With r²SCAN, we obtain for a Si vacancy near the interface of SiO2 on the polar faces of 4H-SiC (0.7 Å into the 4H-SiC from interface 1, the Si face, (0001), of 4H-SiC against SiO2, at a site bonded to 3 C + 1 O, Fermi level at the VBM of 4H-SiC, against Si) (remark: one site in one model; the defect moves or rebonds away from this site; includes a wider rearrangement of the stack; not checked against measurements) a formation energy (charge +2) of 4.69 eV, a formation energy (charge +1) of 5.31 eV and a formation energy (charge 0) of 7.16 eV.
With HISS, we obtain for a substitutional nitrogen impurity (N_O) in amorphous InGaZnO4 (parent site O, CN = 4: Ga 1.83 Å, In 2.11 Å, In 2.18 Å, In 2.27 Å, Fermi level: CBM, references: ½N2, ½O2) (remark: a learned potential made the glass; not checked against measurements, and a related check on crystals missed; a single hole may be bound too weakly; one site in one model) a formation energy (charge 0) of 5.23 eV.
With rev-vdW-DF2, we obtain for Rh(211) with adsorbed BF2 (remark: this method missed its lab check) a formation energy (against HF(g), BH3(g) and H2(g)) of -3.71 eV.
Calculations on Ta(HN(CH3)2)(N(CH3)2)3(NH) adsorbed on N-terminated ε-TaN(10-11) with optB88-vdW//rev-vdW-DF2 (remark: the same calculation in rev-vdW-DF2 missed its lab check) yield a formation energy (against Ta(s), CH4(g), NH3(g) and H2(g)) of 1.62 eV.
With RPBE//rev-vdW-DF2, we obtain for NH2NH adsorbed on Mo(110) precovered with 1.7 (CH3)3CN per nm² (1.75 nm² cell) (remark: the same calculation in rev-vdW-DF2 missed its lab check on clean surfaces) a formation energy (against NH3(g) and H2(g)) of 0.65 eV.
Calculations on an O vacancy near the interface in HfO2/SiO2/Si(110) (2.9 Å into the amorphous HfO2 from interface 2, the first interface of SiO2 with HfO2, at a site bonded to 4 Hf, Fermi level at the VBM of Si, against O2 molecules) with HSE06 (remark: one site in one model; a nearby site is lower; a lower state of another sort isn't counted; not checked against measurements) yield a formation energy (charge +1) of 5.14 eV and a formation energy (charge 0) of 6.33 eV.
Calculations on O at an interstitial site in amorphous In-Zn oxide (In:Zn = 5:1 at. ratio) (at a site where it rests at charge 0 as a peroxide ion, with O bonded to Zn at 1.98 Å, Zn at 2.05 Å, In at 2.22 Å, and O bonded to Zn at 2.01 Å, In at 2.42 Å, In at 2.44 Å, Fermi level at the conduction band minimum, against ½O2) with r²SCAN (remark: a learned potential made the glass; not checked against measurements, and a related check on crystals missed; a single hole may be bound too weakly; one site in one model) yield a formation energy (charge -1) of 0.50 eV.
With rev-vdW-DF2, we obtain for SiHN(C(CH3)(NCH3))(CH3)(ads) on Ru(10-15) (remark: this method missed its lab check; some starts fell apart, so it may be short-lived) a formation energy (against CH4(g), NH3(g), SiH4(g) and H2(g)) of -0.04 eV.
With HSE06 (relaxed in HSE06), we obtain for O interstitial in amorphous In-Ga-Zn-O (In:Ga:Zn = 3:1:1) (at a site where it rests at charge 0 as a peroxide ion, with O bonded to In at 2.19 Å, In at 2.24 Å, and O bonded to Zn at 2.05 Å, In at 2.21 Å, In at 2.22 Å, Fermi level at the conduction band minimum, against ½O2) (remark: a learned potential made the glass; not checked against measurements, and a related check on crystals missed; one site in one model) a formation energy (charge 0) of 1.01 eV, a formation energy (charge -1) of 0.63 eV and a formation energy (charge -2) of -0.33 eV.
With RPBE//rev-vdW-DF2, we obtain for incoming H atom adsorbed on Ir(111) with 2.9 CH2CHCH2 per nm² already on the surface (periodic surface cell of 1.03 square nanometres) (remark: the same calculation in rev-vdW-DF2 missed its lab check on clean surfaces) a formation energy (against H2(g)) of -0.26 eV and a change in adsorption energy from the clean surface (positive if weaker) of 0.11 eV.
Calculations on adsorbed SiBr2CH3 on Si–Ti-terminated C54-TiSi2(131) (lattice constants ordered a < b < c) with RPBE//rev-vdW-DF2 (remark: the same calculation in rev-vdW-DF2 missed its lab check; some starts fell apart, so it may be short-lived) yield a formation energy (against CH4(g), SiH4(g), HBr(g) and H2(g)) of -2.25 eV.
With r²SCAN, we obtain for O-vacancy defect near the interface between HfO2 and Si(001) (5.2 Å into the amorphous HfO2 from interface 2, the lower (001) face of Si against HfO2, at a site bonded to 3 Hf, Fermi level at the VBM of Si, against O2 molecules) (remark: one site in one model; the defect moves or rebonds away from this site; a nearby site is lower; a lower structure may be missing; not checked against measurements) a formation energy (charge +2) of 4.53 eV.
With RPBE//rev-vdW-DF2, we obtain for CH3CH2CH2CH2 adsorbed on N/Ti-terminated TiN(100) (remark: the same calculation in rev-vdW-DF2 missed its lab check) a formation energy (against CH4(g) and H2(g)) of 3.64 eV.
With r²SCAN, we obtain for interstitial Cl in amorphous In-Ga oxide (In:Ga = 1:2) (at a site where it rests at charge -1 as a chloride ion, with Cl bonded to Ga at 2.50 Å, In at 2.85 Å, In at 2.87 Å, Fermi level at the conduction band minimum, against ½Cl2) (remark: a learned potential made the glass; not checked against measurements; one site in one model) a formation energy (charge -1) of -0.46 eV.
With HSE06, we obtain for interstitial O in amorphous In-Ga-Zn oxide (In:Ga:Zn = 1:4:1) (at a site where it rests at charge 0 as a peroxide ion, with O bonded to Ga at 1.95 Å, Ga at 2.09 Å, and O bonded to Ga at 1.92 Å, Ga at 1.96 Å, Fermi level at the conduction band minimum, against ½O2) (remark: a learned potential made the glass; not checked against measurements, and a related check on crystals missed; one site in one model) a formation energy (charge 0) of 1.37 eV and a formation energy (charge -2) of -1.63 eV.
Calculations on F interstitial in amorphous In-Ga-Zn-O (In:Ga:Zn = 4:2:3) (averaged over sites, Fermi level at EC, chemical potential from ½F2) with HSE06 (remark: a learned potential made the glass; not checked against measurements) yield a formation energy (charge -1) of -3.12 eV.